DFT results

[DFT-r2SCAN] Mg6In2Al (space group P-62m): absorption of a small sphere in water (400 to 700 nm) = 6.0 μm²/μm³, absorption of a small sphere in water (700 to 1350 nm) = 2.1 μm²/μm³
[DFT-r2SCAN] Ti2RuIn (space group P4/mmm), Ru-99 Mossbauer data: isomer shift against Ru metal (Ru) = 0.14 mm/s, quadrupole coupling (Ru) = 0.51 mm/s, field gradient Vzz (Ru) = 6.55 ×10²¹ V/m², field gradient's asymmetry (Ru) = 0.00
[r2SCAN+U] TlCdCrF6 (space group Imma): volume = 15 Å³/atom
[r2SCAN+rVV10] Tm5Bi3 (space group Pnma): states at the Fermi level = 0.65 per eV per atom
[DFT-r2SCAN] La2MnTaN5 (space group Cmc2_1): magnetisation = 0.024 T, spin polarisation at Fermi level = 12 %
[DFT-r2SCAN] Sc3Ru3Ge2P (space group P-62m): mean Bader charge (Sc) = 1.58 e, mean Bader charge (Ru) = -0.62 e, mean Bader charge (Ge) = -1.16 e, mean Bader charge (P) = -0.56 e
[r2SCAN+rVV10] Rb6HCl2F3 (space group C2/m): quadrupole coupling size (Cl) = 2.12 MHz, highest NQR line (Cl) = 1.07 MHz
[DFT-r2SCAN] NiIr3Sb8 (space group P2/m): interband ε2 (3 eV) = 25, interband ε2 (5 eV) = 11